DFT results

crystal	system	theory	remark	molecular adsorption energy, E(surface + molecule) − E(surface) − E(molecule) [eV]
amorphous HfO2 surface bearing 6.7 OH groups per nm²	tetrakis(dimethylamido)hafnium adsorbed on a full inhibitor layer of 1-octanethiol (bound by OctSH + OH* → C8H17S* + H2O; 4.2 per nm²), cell footprint 1.19 nm²	optB88-vdW//r2SCAN+rVV10	not checked against measurements; one patch of a glass that a learned potential made	-0.90